{"formula": "NbTaSr2O7", "sg": "No. 8", "case": "-1.5% biaxial strain in the (001) plane", "xc": "GGA-PBEsol", "remark": "without LO-TO splitting", "maximum zone-center phonon frequency (no LO-TO splitting) [cm^-1]": 871}
{"formula": "ordered In0.6Ga0.4As0.4Sb0.6", "sg": "No. 160", "xc": "r²SCAN", "remark": "without LO-TO splitting", "maximum zone-center phonon frequency (no LO-TO splitting) [cm^-1]": 246}
{"formula": "CaC4S4", "sg": "I41/amd", "xc": "r²SCAN+D3(BJ)", "remark": "without LO-TO splitting", "maximum zone-center phonon frequency (no LO-TO splitting) [cm^-1]": 2191}
{"formula": "SnCdPbTe3", "sg": "No. 44", "xc": "MACE-MPA-0 (machine-learned potential)", "remark": "without LO-TO splitting", "maximum zone-center phonon frequency (no LO-TO splitting) [cm^-1]": 106}